Calculated properties

r²SCAN predicts that LiAgO (Cmmm) has a mean separation ⟨d⟩ between silver and its 3 closest neighbors of 2.278 Å. r²SCAN gives Ba2AgAuSb2 (Pc) a mean separation ⟨d⟩ between silver and its 3 closest neighbors of 2.771 Å and a mean separation ⟨d⟩ between gold and its 3 closest neighbors of 2.763 Å.